[r2SCAN meta-GGA] zinc-blende GaN (space group F-43m), (110) surface, 11.2 Å film: electron affinity = 4.21 eV [observed: GaN (wurtzite, P63mc): electron affinity 4.1 eV (298 K)]
[optB88-vdW] ZrSnN2Cl2 (space group C2/m), sheet, 1 layer: electron affinity = 6.17 eV